{"compound": "tetragonal Nb2W2Ge3Si5", "space_group": "P4mm, No. 99", "method": "vdW-DF3-opt1", "density of states within about 0.4 eV of the Fermi energy [states/eV per atom]": 0.275}
{"compound": "fluorite-type Sn2Pt", "method": "r2SCAN", "remark": "doubtful", "density of states within about 0.4 eV of the Fermi energy [states/eV per atom]": 0.393}
{"compound": "rhombohedral In4B3Sb3As4", "space_group": "R3m, No. 160", "method": "PBEsol", "density of states within about 0.4 eV of the Fermi energy [states/eV per atom]": 0.316}
{"compound": "Ta4P4Te3Se", "space_group": "C2", "method": "vdW-DF-C09", "density of states within about 0.4 eV of the Fermi energy [states/eV per atom]": 0.429}
{"compound": "Ta2Pd3", "space_group": "Fmmm", "method": "r2SCAN", "density of states within about 0.4 eV of the Fermi energy [states/eV per atom]": 0.653}
{"compound": "rhombohedral MoNbTi6C4", "space_group": "R3m, No. 160", "method": "SOGGA", "density of states within about 0.4 eV of the Fermi energy [states/eV per atom]": 0.719}
{"compound": "Y6AsPSe4", "space_group": "C2/m", "method": "LDA", "density of states within about 0.4 eV of the Fermi energy [states/eV per atom]": 0.418}
{"compound": "trigonal Pt4S2Se5Te", "space_group": "P3m1, No. 156", "system": "+1% biaxial strain in the (0001) plane", "method": "r2SCAN+D3(BJ)", "density of states within about 0.4 eV of the Fermi energy [states/eV per atom]": 0.256, "elastic strain energy [meV per atom]": 2.182, "direction-averaged in-plane stress σ_ip (positive for tension) [GPa]": 1.709}
{"compound": "orthorhombic Zn2Au2La", "space_group": "Fmmm, No. 69", "method": "LDA", "density of states within about 0.4 eV of the Fermi energy [states/eV per atom]": 0.582}
{"compound": "orthorhombic Co6TiZr2Sc3", "space_group": "Cmmm, No. 65", "system": "+2.4% biaxial strain in the (001) plane", "method": "PBEsol", "density of states within about 0.4 eV of the Fermi energy [states/eV per atom]": 0.793, "spin polarization around the Fermi energy [%]": 5.69, "largest on-site spin moment [μ_B]": 0.589, "elastic strain energy [meV per atom]": 12.75, "direction-averaged in-plane stress σ_ip (positive for tension) [GPa]": 6.135}
{"compound": "T′-La438", "method": "LDA", "density of states within about 0.4 eV of the Fermi energy [states/eV per atom]": 0.483, "largest on-site spin moment [μ_B]": 0.032}
{"compound": "NiPd3In4", "space_group": "Im-3m", "method": "LDA", "density of states within about 0.4 eV of the Fermi energy [states/eV per atom]": 0.369, "E_mix (ref. PdIn and NiIn, both Pm-3m) [meV per atom]": 20.88}
{"compound": "hexagonal InCu4Ni", "space_group": "P6/mmm, No. 191", "method": "PBEsol", "density of states within about 0.4 eV of the Fermi energy [states/eV per atom]": 0.441, "largest normal-mode wavenumber at the simulation cell's Brillouin-zone center [cm⁻¹]": 253.7}
{"compound": "orthorhombic InZrSc", "space_group": "Cmcm, No. 63", "method": "r2SCAN", "remark": "doubtful: a missing or small moment may come from starting with too little spin, or none", "density of states within about 0.4 eV of the Fermi energy [states/eV per atom]": 1.125}
{"compound": "cubic Ni2Ti", "space_group": "Fd-3m, No. 227", "method": "vdW-DF-cx", "density of states within about 0.4 eV of the Fermi energy [states/eV per atom]": 1.386}
{"compound": "tetragonal PdRuTi4", "space_group": "P4/mmm, No. 123", "method": "AM05", "density of states within about 0.4 eV of the Fermi energy [states/eV per atom]": 0.822}